| Crystal | Symmetry | Functional | Formation enthalpy [eV/atom] |
|---|---|---|---|
| Na3CsSe6 | Cm | PBEsol | -0.68 |
| Ti2SnBaO6 | Amm2 | PBEsol | -2.79 |
| ZrHfZn2O6 | P4/mmm | r2SCAN | -2.10 |
| AuYK2Cl6 | Fm-3m | PW91 | -1.71 |